Calculated properties

Task: estimate the HISS result for a substitutional cadmium impurity at the tantalum site (Cd_Ta) in Ta2AlC MAX phase [#194] (site fraction 1/16).
Answer: density of electronic states g(E) within roughly 0.4 eV on either side of the Fermi level 0.230 states/eV per atom

Q: What does PBEsol give for a substitutional tantalum impurity at the zirconium site (Ta_Zr) in Hf3Zr2Ge3 [#193] (site fraction 1/8)?
A: The ΔE_sub is 0.57 eV.